Q: What does r2SCAN+rVV10 give for TiSiOF$_6$ [P1, No. 1]?
A: The net moment is 0.00 μB/atom.

Task: estimate the r²SCAN result for ordered Sn$_{0.75}$Si$_{0.25}$ [P$\bar{1}$, No. 2].
Answer: net moment 0.00 μB/atom

Q: What does r²SCAN give for In2AlN2 [P42/mmc]?
A: The net moment is 0.00 μB/atom.

Q: What does r²SCAN give for Cu$_2$NbO$_4$F [C2, No. 5]?
A: The net moment is 0.00 μB/atom.

Task: estimate the r2SCAN+rVV10 result for BaTi(BO3)2 [R-3].
Answer: net moment 0.00 μB/atom

Q: What does r2SCAN+rVV10 give for MgCr$_2$ZrTe$_5$ [Cm, No. 8]?
A: The net moment is 0.00 μB/atom.

Q: What does r²SCAN give for Mg$_2$O [Fd$\bar{3}$m, No. 227]?
A: The net moment is 0.00 μB/atom.

Task: estimate the r²SCAN result for Cs$_5$BaMg$_6$Mn$_6$Bi$_{12}$ [Pmm2, No. 25].
Answer: net moment 0.83 μB/atom

Task: estimate the r2SCAN+rVV10 result for MgAlSb [R$\bar{3}$, No. 148].
Answer: net moment 0.00 μB/atom

Task: estimate the r²SCAN result for Co$_4$NiIr$_5$ [R3m, No. 160] (remark: the magnetic order is undecided).
Answer: net moment 0.00 μB/atom

Task: estimate the r2SCAN+U result for Ti$_3$Ru$_2$O$_{10}$ [P4$_2$/mnm, No. 136].
Answer: net moment 0.00 μB/atom

Task: estimate the r²SCAN result for Sr$_5$MnO$_6$ [Pca2$_1$, No. 29].
Answer: net moment 0.00 μB/atom

Q: What does r²SCAN give for RuIrTaSe$_6$ [Pmn2$_1$, No. 31]?
A: The net moment is 0.00 μB/atom.

Q: What does GGA-PBEsol give for Sc$_3$ZrCo$_3$Pd$_4$Sn$_4$ [R3m, No. 160]?
A: The net moment is 0.00 μB/atom.

Task: estimate the r2SCAN+rVV10 result for ZrMoO$_5$ [I4/mmm, No. 139].
Answer: net moment 0.00 μB/atom

Task: estimate the r²SCAN result for La$_2$PdSiO$_6$ [P2/m, No. 10].
Answer: net moment 0.00 μB/atom